First-principles data

harmonic transition-state theory on optB88-vdW//rev-vdW-DF2 predicts that the reaction Rh(MeCp)(chd)* → Rh(cyclo[C(CH2)CHCHCHCH])(chd)* + H* on Rh(100) (chd: 1,3-cyclohexadiene) (remark: the same calculation in rev-vdW-DF2 missed its lab check on barriers) has a log10 γ at 300 °C, γ = reaction probability per gas-surface collision of 0.0.
harmonic transition-state theory on r2SCAN+rVV10//rev-vdW-DF2 gives the reaction Ru(CH2CHCHCH2)(PhEt)* → Ru(CH2CHCHCH)(PhEt)* + H* on Ru(0001) precovered with 5.0 O per nm² (1.59 nm² cell, PhEt: ethylbenzene) (remark: the same calculation in rev-vdW-DF2 missed its lab check on clean surfaces' barriers; may be too fast, as any rise to the separated fragments isn't counted) a log₁₀ of the reaction probability per gas-surface collision at 300 °C, without blocking by the layer of 0.0.
harmonic transition-state theory on rev-vdW-DF2 predicts that N₂H₄(ads) → NH₂NH(ads) + H(ads) on acetylacetonate-covered Mo(321) (1.8 ligands/nm²) (1.67 nm² cell, acac: acetylacetonate) (remark: this method missed its lab check on clean surfaces' barriers; the layer has a lower arrangement that the search missed; any barrier to entering the layer is left out) has a log₁₀ of the reaction probability per gas-surface collision at 300 °C, without blocking by the layer of 0.0.
harmonic transition-state theory on r2SCAN+rVV10//rev-vdW-DF2 gives CH₃CH₂OH* → CH₂CH₂OH* + H* on Ir(111) at an hfac precoverage of 1.9 nm⁻² (1.61 nm² cell, hfac: hexafluoroacetylacetonate) (remark: the same calculation in rev-vdW-DF2 missed its lab check on clean surfaces' barriers; any barrier to entering the layer is left out) a log₁₀ of the reaction probability per gas-surface collision at 300 °C, without blocking by the layer of 0.0.